{"compound": "Nb₄Ti₄Ba₄KRb₃O₂₄", "space_group": "R3m", "method": "r2SCAN", "maximum e31,f [C/m²]": 19.73, "max. harvester FoM e31,f²/ε [GPa]": 180.1}